When the cubic Fe4N (111)/rhombohedral KPrTe2 (0001) contact is calculated with r²SCAN+rVV10 with HSE06 band edges (remark: this method failed a lab check: a barrier's change between two metals on one substrate; 4f levels left out), the electron barrier height is 1.77 eV and the hole barrier height is -0.17 eV.
When the Pt (111)/PbF2 (111) (fluorite type) interface is calculated with r²SCAN+rVV10 with HSE06 band edges, the electron barrier height is 3.32 eV.
When the δ-TaNi3 (010)/cubic InP (110) contact is calculated with r²SCAN+rVV10 with HSE06 band edges (remark: this method failed a lab check: a barrier's change between two metals on one substrate), the electron barrier height is 0.44 eV and the hole barrier height is 0.94 eV.
We ran r²SCAN with HSE06 band edges on a RhPb2/AlN (0001) Schottky junction (remark: this method failed its lab check) and found that its electron barrier height is 2.47 eV and its hole barrier height is 3.14 eV.
We ran r²SCAN+rVV10 with HSE06 band edges on the tetragonal Mo5Si3 (110)/monoclinic LaNbO4 (110) contact (remark: this method failed a lab check: a barrier's change between two metals on one substrate) and found that its electron barrier height is 1.28 eV and its hole barrier height is 3.98 eV.
We ran r²SCAN with HSE06 band edges on Co2P on β-Ga2O3(100) (remark: this method failed its lab check) and found that its electron barrier height is 1.43 eV and its hole barrier height is 2.76 eV.
When the 1L WS2/HfN (100) interface is calculated with r²SCAN+rVV10 with HSE06 band edges (remark: this method failed a lab check: a barrier's change between two contacts, against spectra), the electron barrier height is 0.259 eV and the hole barrier height is 1.807 eV.
We ran r²SCAN with HSE06 band edges on an YSi/Si (111) Schottky junction, with segregated S (remark: this method failed its lab check) and found that its electron barrier height is 0.61 eV and its hole barrier height is 0.51 eV.
We ran r²SCAN with HSE06 band edges on a Ti3AlC2/ZnO (0001) Schottky junction (remark: this method failed its lab check) and found that its electron barrier height is -0.53 eV and its hole barrier height is 3.03 eV.
When the cubic ScSb (100)/hexagonal MoTe2 (0001) contact is calculated with r²SCAN+rVV10 with HSE06 band edges (remark: this method failed a lab check: a barrier's change between two metals on one substrate), the electron barrier height is 0.30 eV and the hole barrier height is 0.91 eV.
When the face-centered cubic Rh (111)/SiO2 (100) (I-42d) contact is calculated with r²SCAN+rVV10 with HSE06 band edges (remark: this method failed a lab check: a barrier's change between two metals on one substrate), the electron barrier height is 3.79 eV and the hole barrier height is 4.03 eV.
We ran r²SCAN+rVV10 with HSE06 band edges on the Pb (111)/PbWO4 (001) (scheelite type) interface and found that its electron barrier height is 0.76 eV.
When a Ti3Pd5/GaP (100) Schottky junction is calculated with r²SCAN with HSE06 band edges (remark: this method failed its lab check), the electron barrier height is 1.06 eV and the hole barrier height is 1.17 eV.
When a TaC/ZnTe (110) Schottky junction is calculated with r²SCAN with HSE06 band edges (remark: this method failed a lab check: a barrier's change between two contacts on one III–V crystal; this method failed a lab check: a barrier's change between two nitrides or other such compounds on Si or Ge), the electron barrier height is 1.33 eV and the hole barrier height is 0.63 eV.
When PdSb on ZnO(000-1) is calculated with r²SCAN with HSE06 band edges (remark: this method failed its lab check), the electron barrier height is 0.38 eV and the hole barrier height is 2.12 eV.
When NbPd3 on β-Ga2O3(001) is calculated with r²SCAN with HSE06 band edges (remark: this method failed its lab check), the electron barrier height is 0.50 eV and the hole barrier height is 3.69 eV.
When a V5Si3/Si (110) Schottky junction, with segregated Se is calculated with r²SCAN with HSE06 band edges (remark: this method failed its lab check), the electron barrier height is 0.38 eV and the hole barrier height is 0.74 eV.
When P4/mmm NbRu(110) on C2/c SrAl4O7(001) is calculated with r²SCAN+rVV10 with HSE06 band edges (remark: this method failed a lab check: a barrier's change between two metals on one substrate), the electron barrier height is 1.55 eV and the hole barrier height is 4.04 eV.
We ran r²SCAN+rVV10 with HSE06 band edges on the 1L WSe2/Pt3Sn (111) interface (remark: this method failed a lab check: a barrier's change between two contacts, against spectra) and found that its electron barrier height is 0.973 eV and its hole barrier height is 0.777 eV.
When the Co (0001)/SrO (001) (rock salt type) interface is calculated with r²SCAN+rVV10 with HSE06 band edges, the electron barrier height is 2.29 eV.
When the L12 VRh3 (110)/spinel MgSc2S4 (110) contact is calculated with r²SCAN+rVV10 with HSE06 band edges (remark: this method failed a lab check: a barrier's change between two metals on one substrate), the electron barrier height is 0.30 eV and the hole barrier height is 2.31 eV.
We ran r²SCAN with hybrid band edges on a-Ti0.8Mg0.2O1.54N0.17 on 4H-SiC (remark: a learned potential made the glass; this method failed a lab check: barrier for electrons) and found that its barrier height for electrons going from 4H-SiC to Ti0.8Mg0.2O1.54N0.17 is -0.456 eV.
We ran r²SCAN with HSE06 band edges on Cu2Sb on ZnO(0001) (remark: this method failed its lab check) and found that its electron barrier height is -0.49 eV and its hole barrier height is 2.99 eV.
When O as an interstitial at the interface of TiGe2(010) on Ge(001) (1.24×10¹⁴ per cm²) is calculated with r²SCAN (remark: another sort of site lies lower; the Fermi level reaches a band edge; an idealized interface; this method failed its lab check), the electron Schottky barrier height is 0.39 eV and the p-type Schottky barrier height is -0.04 eV.
When a-Sc2O3 on GaP is calculated with r²SCAN with hybrid band edges (remark: a learned potential made the glass; this method failed its lab check), the barrier height for electrons going from GaP to Sc2O3 is 1.302 eV and the barrier height for holes going from GaP to Sc2O3 is 2.238 eV.
When the junction between (0001)-oriented Er3Si5 and (111)-oriented Si is calculated with HSE06 (remark: an idealized interface; the same calculation in r2SCAN failed its lab check), the electron Schottky barrier height is 0.18 eV and the p-type Schottky barrier height is 0.97 eV.
We ran r²SCAN on Pt(001)/GaN(0001) interface with Sb on the N site (1.42×10¹⁴ cm⁻²) (remark: a nearly equal site gives another shift; the cell has a built-in field; a lone dopant may differ; an idealized interface; this method failed its lab check on Si and Ge) and found that its electron Schottky barrier height is 0.58 eV and its p-type Schottky barrier height is 1.77 eV.
We ran r²SCAN with hybrid band edges on a-Si0.8Hf0.2O2 on Si (remark: a learned potential made the glass; this method failed its lab check) and found that its barrier height for electrons going from Si to Si0.8Hf0.2O2 is 2.682 eV and its barrier height for holes going from Si to Si0.8Hf0.2O2 is 5.157 eV.
We ran r²SCAN+rVV10 with HSE06 band edges on the Rh (001)/SnO2-terminated BaSnO3 (001) (cubic perovskite type) interface and found that its electron barrier height is 0.53 eV.
We ran r²SCAN+rVV10 with HSE06 band edges on the cubic BaMoO3 (110)/trigonal BeF2 (10-11) contact (remark: this method failed a lab check: a barrier's change between two metals on one substrate) and found that its electron barrier height is 2.58 eV and its hole barrier height is 8.48 eV.
We ran r²SCAN+rVV10 with HSE06 band edges on monolayer MoS2 on Os(0001) (remark: this method failed a lab check: a barrier's change between two contacts, against spectra) and found that its electron barrier height is 0.631 eV and its hole barrier height is 1.446 eV.
When Imm2 Cu2GeTe3(121) on P3121 GaPO4(10-10) is calculated with r²SCAN+rVV10 with HSE06 band edges (remark: this method failed a lab check: a barrier's change between two metals on one substrate), the electron barrier height is 1.68 eV and the hole barrier height is 5.03 eV.